DFT results

With DFT (PBEsol), we obtain for Ru2Co11NiZn2 in I4/mmm (-1% biaxial strain in the (001) plane) a density of states within about 0.4 eV of the Fermi level of 1.543 states/eV per atom, a spin polarisation near the Fermi level of -25.97 %, a largest spin moment on one atom of 1.410 μB, an energy relative to the unstrained cell of 1.889 meV/atom and a mean in-plane stress, positive in tension of -2.757 GPa.
Calculations on uranium ruthenium boride (URuB₄) in Cmmm, #65 with r2SCAN meta-GGA yield a density of states within about 0.4 eV of the Fermi level of 0.831 states/eV per atom.
With MS-PBEl, we obtain for zirconium tin platinum selenide (ZrSnPt₃Se₁₀) in P3m1, #156 a density of states within about 0.4 eV of the Fermi level of 0.136 states/eV per atom.
Calculations on BaSr3Cd4Bi4S2 in Amm2 with vdW-DF-cx yield a density of states within about 0.4 eV of the Fermi level of 0.364 states/eV per atom.
With r2SCAN meta-GGA, we obtain for niobium cobalt nickel silicide (Nb₂Co₃NiSi₆) in R3m, #160 (in the unit cell of V₂Co₃NiSi₆) a density of states within about 0.4 eV of the Fermi level of 0.334 states/eV per atom.
Calculations on scandium gold arsenide (ScAu₄As₂) in P4₂/mnm, #136 with optPBE-vdW yield a density of states within about 0.4 eV of the Fermi level of 0.428 states/eV per atom.
With HSE06 hybrid DFT, we obtain for CePd2Al3In5 in Cm (-1.5% biaxial strain in the (100) plane) a density of states within about 0.4 eV of the Fermi level of 0.215 states/eV per atom, a spin polarisation near the Fermi level of -0.28 % and a largest spin moment on one atom of 1.004 μB.
With r2SCAN meta-GGA, we obtain for YAuZn in Pnma a density of states within about 0.4 eV of the Fermi level of 0.605 states/eV per atom.
Calculations on Ca8Pd5AuZn2 in Fmm2 (Fmm2 order with 17% unlike pairs) with DFT (PBEsol) yield a density of states within about 0.4 eV of the Fermi level of 0.447 states/eV per atom and an energy relative to the Fmm2 order with 33% unlike pairs of -1.101 meV/atom.
Calculations on the Ru-Pt-Cu-Ni compound Ru₆Pt₆CuNi₃ in Fmm2, #42 with DFT-LDA yield a density of states within about 0.4 eV of the Fermi level of 1.346 states/eV per atom.
With DFT-LDA, we obtain for strontium tungsten tin oxide (Sr₄WSnO₈) in P4/mmm, #123 (+4.5% [100] uniaxial strain, lateral dimensions fixed) a density of states within about 0.4 eV of the Fermi level of 0.242 states/eV per atom.
With DFT (PBEsol), we obtain for manganese silicide (Mn₅Si₃) in P6₃/mcm, #193 ((0001) biaxial strain, ε = -1%) (remark: doubtful: the average over energy may be far from the value at the Fermi level itself, and can even change the other way) a density of states within about 0.4 eV of the Fermi level of 1.176 states/eV per atom.